DFT results

formula	case	theory	remark	result
elementary step CH3OH* → CH3* + OH* over Ru(0001) in the presence of 5.9 preadsorbed C2H5 species per nm²	supercell area of 1.02 nm²	RPBE//rev-vdW-DF2	the program warned about an electronic state; a lower path, on which other bonds change too, may exist; the reactant is unbound in this method, so this means little	activation barrier relative to the adsorbed reactant 2.79 eV
acac ligand loss from adsorbed Ir(acac)(CO)2 to give Ir(CO)2* and acac* on Ir(100)	acac: acetylacetonate	optB88-vdW//rev-vdW-DF2	the same calculation in rev-vdW-DF2 missed its lab check; it probably has a faster way to split; only an estimate, as no saddle converged	activation barrier relative to the adsorbed reactant 0.56 eV; apparent activation energy relative to the gas-phase reactant -2.81 eV
the reaction CH3CH2I* → CH2CH2I* + H* on Rh(111) precovered with 5.0 I per nm²	1.01 nm² cell	RPBE//rev-vdW-DF2	the reactant is unbound in this method, so this means little	activation barrier relative to the adsorbed reactant 1.69 eV
the reaction Ru(Me-amd)2(CO)2* → Ru(Me-amd)2(CO)* + CO* on Al/Ru-terminated RuAl(110)	Me-amd: N,N'-dimethylacetamidinate	r²SCAN+rVV10//rev-vdW-DF2	the same calculation in rev-vdW-DF2 missed its lab check; the barrier may be too low, as DFT didn't follow the whole path; the slab's lower magnetic state isn't used	activation barrier relative to the adsorbed reactant 0.19 eV; apparent activation energy relative to the gas-phase reactant -4.70 eV